First-principles data

| Crystal | Symmetry | Case | Theory | Remark | Result |
|---|---|---|---|---|---|
| titanium germanide Ti5Ge | Cmmm, #65 | (010) slab, film thickness 6.4 Å | OFR2 | doubtful: it includes the strain energy of another functional's geometry | surface energy σ 2.13 J/m2 |
| intermetallic Ag12AlGa5 | P-62m, #189 | - | HSE06 | - | density of electronic states g(E) within roughly 0.4 eV on either side of the Fermi level 0.279 states/eV per atom; mixing energy relative to Ag2Al and Ag2Ga in the P-62m structure -0.483 meV atom⁻¹ |